First-principles data

aminated monoclinic HfO2(001), with 3.8 bridging NH2 and 3.8 bridging OH per nm², reaction N-H* + HfCl4 → N-HfCl3* + HCl, 1.06 nm² cell, gas at 10 Pa by transition-state theory on optB88-vdW//r2SCAN+rVV10 (remark: r2SCAN+rVV10 missed its lab check on sticking probabilities; the slab has a lower form; with estimated vibrations) => log10 of the first-order rate constant for reaction of the adsorbed species, in s⁻¹, at 250 °C -0.5
hydroxylated (0001) face of hexagonal wurtzite ZnO with OH in bridging positions at 5.6 groups per nm², reaction Hf(NEtMe)4 → Hf(NEtMe)3* + NEtMe* (with further changes of bonds; Hf(NEtMe)4 = tetrakis(ethylmethylamido)hafnium), supercell area 1.08 nm², p_gas = 10 Pa by transition-state theory on HSE06-D3(BJ)//r2SCAN+rVV10 (remark: r2SCAN+rVV10 missed its lab check on sticking probabilities; crowded by its periodic images; includes a rearrangement of the surface; the polar slab has an unscreened field) => log10 of the first-order rate constant for reaction of the adsorbed species, in s⁻¹, at 250 °C 7.1
clean Mo(110) surface, reaction [C5H4N]* + MoF6 → F* + [C5H4N]MoF5* at a full inhibitor layer of pyridine (bound by pyridine → C5H4N* + ½ H2; 4.6 per nm²), A = 1.54 nm² per cell by rev-vdW-DF2//r2SCAN+rVV10 (remark: not checked against measurements) => energy of the adsorbed products relative to the separated reactants -1.04 eV
TiN(111), with a full layer of O in the places of the next N, and H on one O in three, carrying the product of O-H* + Ru(tmm)(CO)3 → O-Ru(CO)3(tmm·H)*, reaction Ru(CO)3(tmm·H)* + H2 → RuH(CO)3(tmm·H)* + H* (with that H on an atom that held the fragment), 0.93 nm² cell by r2SCAN+rVV10 (remark: not checked against measurements; from a constrained structure, not a true saddle; the precursor's own reaction is doubtful; the reference surface relaxed to a lower form) => activation barrier relative to the adsorbed state 0.61 eV, energy of the transition state with respect to the separated reactants 0.51 eV
clean Cu(111) surface, reaction [C4H9S]* + AlHMe2 → Me* + [C4H9S]AlHMe (AlHMe2 = hydridodimethylaluminium) at a full inhibitor layer of butanethiol (bound by BuSH → C4H9S* + ½ H2; 6.1 per nm²), supercell area 1.48 nm², p_gas = 10 Pa by transition-state theory on rev-vdW-DF2//r2SCAN+rVV10 (remark: not checked against measurements; from a constrained structure, not a true saddle; the top may be a constrained point on the way into the layer; with estimated vibrations) => Arrhenius activation energy of the surface reaction starting from the adsorbed state at 250 °C 2.04 eV, log10 of the first-order rate constant for reaction of the adsorbed species, in s⁻¹, at 250 °C -6.9, log10 γ (γ = reaction probability per collision) at 250 °C -20.9
wurtzite CoO(0001) with 5.7 bridging OH per nm² (a model of cobalt's native oxide), reaction HfCl4 → HfCl3* + Cl* at a full inhibitor layer of butylphosphonic acid (bound by BuPO3H2 → PC4H10O3* + H*; 2.8 per nm²), less one molecule per cell,, 1.40 nm² cell, gas at 10 Pa by transition-state theory on r2SCAN+rVV10 (remark: not checked against measurements; from a constrained structure, not a true saddle; in the adsorbed product the ligand only bridges to the surface; no saddle was found; the product can fall back, so it assumes a further step that takes 1 s; with estimated vibrations) => log10 of the site-normalized net reaction rate in s⁻¹ at 150 °C, with competing channels neglected -4.5, log10 of the site-normalized net reaction rate in s⁻¹ at 250 °C, with competing channels neglected -3.4, log10 of the site-normalized net reaction rate in s⁻¹ at 350 °C, with competing channels neglected -2.7
O-precovered W(110) (θ = 0.5 ML, threefold hollows, 2×1 structure), reaction [C4H9S]* + HfCl4 → Cl* + [C4H9S]HfCl3 at a full inhibitor layer of butanethiol (bound by BuSH → C4H9S* + ½ H2; 5.3 per nm²), A = 1.70 nm² per cell by optB88-vdW//r2SCAN+rVV10 (remark: not checked against measurements; from a constrained structure, not a true saddle) => energy of the transition state with respect to the separated reactants 3.43 eV, activation barrier relative to the adsorbed state 3.93 eV
clean Pt(111) surface, reaction Hf(MeCp)2Me(OMe) → Hf(MeCp)2(OMe)* + Me* (Hf(MeCp)2Me(OMe) = methoxo(methyl)bis(methylcyclopentadienyl)hafnium), A = 1.07 nm² per cell by RPBE//r2SCAN+rVV10 (remark: not checked against measurements; its electronic state is in doubt) => reaction energy to the adsorbed products relative to the separated reactants (annealed surface) -0.07 eV